Simulation summary

MACE-MPA-0 (machine-learned potential) run on NiAg2 in Immm finished: bulk modulus B = 106 GPa